DFT results

We ran r²SCAN on B2 CoAl (ε_biax = +1% in the (110) plane) (remark: without LO-TO splitting) and found that its highest phonon wavenumber at q = 0 (without LO–TO splitting) is 350 cm-1.